Within r²SCAN+D3(BJ), HfTiSe2Te2 (P3m1) is found to have an average volume per atom of 26.2 Å³ per atom.
Cs₂ZrWCl₆ (No. 164) was studied in PET-MAD-S 1.6 (machine-learned potential), where its average volume per atom equals 27.4 Å³ per atom.